Calculated properties

According to MACE-MPA-0 (machine-learned potential), tetragonal NiPtCo2Fe2 in P4mm has a wavenumber of the lowest-lying optical phonon at the Brillouin zone centre (negative if imaginary) of 98.51 1/cm. At the r2SCAN meta-GGA level, wurtzite AlP in P63mc shows a bulk modulus K of 91 GPa. In experiments on AlP (F-43m), the bulk modulus is 95 GPa.